Calculated properties

Task: estimate the DFT-PBEsol result for TiTaCr (space group Imma).
Answer: incompressibility 196 GPa

Q: What does EAM (force field) give for W6Cu7 (space group R-3m)?
A: The incompressibility is 210 GPa.

Task: estimate the DFT-PBEsol result for B2 CuTi (space group Pm-3m).
Answer: incompressibility 142 GPa

Q: What does DFT-r2SCAN give for RbGaAsH (space group P63mc)?
A: The incompressibility is 37 GPa.